{"compound": "thermal ABC-type ALD of Al3Sc (A = ScBr3, B = AlI3, C = H2) on Al/Sc-terminated Al3Sc(111)", "system": "doses: 10 Pa for 2 s then 100 Pa for 10 s then 100 Pa for 10 s, with 5 s purges", "method": "a mean-field microkinetic model on r2SCAN+rVV10//rev-vdW-DF2 (worse than guessing on published processes)", "remark": "this model missed its lab check; no growth of Al3Sc, with solid ScI3 favoured; that may be false, as this functional puts deposition too far uphill", "net Al growth per cycle at 100 °C [atoms/nm²]": 0.00, "net Sc growth per cycle at 100 °C [atoms/nm²]": 0.00, "net Al growth per cycle at 200 °C [atoms/nm²]": 0.00, "net Sc growth per cycle at 200 °C [atoms/nm²]": 0.00}
{"compound": "clean Cu(111) + 1.5 F/nm²", "system": "recoil ejection of Cu from the surface, kick along the outward normal to the Cu atom, which has 9 Cu-Cu and 1 Cu-F bonds to the surface and lies 1.40 Å below the highest atom, 0.66 nm² cell at 0 K, one trajectory after a recoil of 5.706 eV", "method": "r2SCAN molecular dynamics", "remark": "may be off, as the trajectory didn't conserve energy well", "normal component of the Cu kinetic energy after 121.97 fs [eV]": 0.95, "normal component of the Cu kinetic energy after 154.66 fs [eV]": 0.71}
{"compound": "zinc-blende AlP", "space_group": "F-43m", "system": "Na on Al's site", "method": "DD-RSH-CAM", "remark": "a charge may not be stable", "(2+/+) charge transition level above the VBM [eV]": 0.05, "(2+/+) charge transition level below the CBM [eV]": 2.44}
{"compound": "wurtzite AlN with Be on 25% of the cation sites and Ge on 25% of the cation sites", "system": "stress-free, one quasi-random Al24Be12Ge12N48 cell", "method": "r2SCAN+rVV10", "ε_⊥(0) relative to c at fixed strain": 9.15, "static dielectric constant parallel to c at constant strain, ε_∥^S": 10.26}
{"compound": "indium gallium zinc oxide", "space_group": "P2/m, No. 10", "system": "complex of a Si-for-Ga substitution and a Si-for-Ga substitution (Si_Ga–Si_Ga), Ga and Zn ordered in rows, charge +2, atom: Si with 4 O at 1.63 to 1.66 Å, part of the defect", "method": "PBEsol ΔSCF on r2SCAN geometries", "remark": "such values missed their lab check; the frozen core may make Si's shifts 10 to 20% too large", "Si 2p XPS chemical shift vs. Si on the Ga site (q = +1) [eV]": 0.19}
{"compound": "amorphous SiO2 with a surface OH density of 4.1 nm⁻²", "system": "Si atom (in F2Si; bonded to 2 F, and to O and Si of the surface) of reacted SiF2 (inserted into a surface Si-O bond), at a coverage of 0.69/nm²", "method": "r2SCAN ΔSCF on r2SCAN+rVV10 geometries", "remark": "its lab check passed, but had no case like this; one small patch, and a learned potential made the glass; the surface is metastable, as it has a lower form; other products may be lower", "binding energy E_b of the silicon 2p3/2 level with respect to the vacuum level of the surface without adsorbates (calibrated to one measured line) [eV]": 108.50, "Si 2p3/2 core-level shift with respect to the substrate line [eV]": -0.36, "initial-state component of the Si 2p3/2 binding energy shift with respect to the substrate line [eV]": -0.55, "final-state relaxation term in BE(Si 2p3/2) − BE(substrate Si 2p3/2) [eV]": 0.19}
{"compound": "gaseous NiCl", "system": "name: nickel monochloride", "method": "r2SCAN-D4//ωB97X-D3(BJ)", "remark": "not checked against measurements; a ground state's spin is unsure", "EA_adiab [eV]": 1.64}
{"compound": "gas-phase abstraction reaction of TaBr5 with CH3 to give TaBr4 and CH3Br", "method": "PW6B95-D3(BJ)//ωB97X-D3(BJ)", "remark": "the same calculation in ωB97M-V missed its lab check on activation energies; strong spin-orbit coupling is left out", "activation enthalpy at 298 K relative to the separated reactants on the doublet surface [kJ mol⁻¹]": 11.3}